Task: estimate the PET-MAD-S 1.6+D3(BJ) (machine-learned potential) result for Nb4Ta2AsP5 [Imm2, #44].
Answer: cell volume per atom 15.9 Å^3/atom

Task: estimate the DFT-PBE result for CrMoSe6 [Fm-3m, #225] (with the lattice vectors of MoCrS6).
Answer: magnetic moment 0.15 μB/atom

Task: estimate the DFT-HSE06 result for ZrPtS4 [P2/m] (-1.6% biaxial strain in the (100) plane).
Answer: calculated E_g 1.25 eV

Q: What does DFT-PBEsol give for RbSrBi [Imm2]?
A: The cell volume per atom is 42.3 Å^3/atom.

Task: estimate the WC result for 312 MAX phase Ti3C2Ge.
Answer: electronic DOS in a window of about ±0.4 eV centered on the Fermi energy 0.317 states/eV per atom

Task: estimate the DFT-PBEsol result for VKOS [Pmm2, #25] (with the lattice vectors of KVOSe).
Answer: electronic DOS in a window of about ±0.2 eV centered on the Fermi energy 0.496 states/eV per atom, mean Fermi velocity ⟨v_F⟩ 2.105 10⁵ m/s, spin polarisation near the Fermi level 100 % and maximum site-projected spin moment 1.800 μ_B

Q: What does DFT-PBEsol give for AuZn2 [I4/mmm] (+2.25% uniaxial strain along [110], other dimensions held)?
A: The average nearest-neighbor distance is 2.701 angstrom, the shortest center-to-vertex distance in the Au coordination polyhedron is 2.716 angstrom and the longest Au bond length in the first coordination shell is 2.762 angstrom.

Task: estimate the PBE+D3(BJ) result for In6TeSSe4 [Cm, #8] (ε_biax = -3.6% in the (001) plane).
Answer: calculated minimum direct band gap 1.260 eV

Task: estimate the DFT-r2SCAN result for In4P2BiSb [Cm, #8].
Answer: formation energy from the elements -0.19 eV atom⁻¹

Task: estimate the EDIP (force field) result for 27R-silicon carbide [R3m, #160] (uniaxial [1-100] strain of -1%).
Answer: E_strained − E_unstrained 1.260 meV per atom and σ (uniaxial, tension positive) -3.887 GPa

Task: estimate the DFT-PBEsol result for Co4GeSi3 [R3, #146] (under +1.5% shear between [0001] and [11-20]).
Answer: average nearest-neighbor distance 2.307 angstrom, shortest center-to-vertex distance in the Co coordination polyhedron 2.289 angstrom and longest Co bond length in the first coordination shell 2.777 angstrom

Q: What does DFT-HSE06 give for TiHf3O8 [Pmm2, #25]?
A: The calculated E_g is 4.07 eV.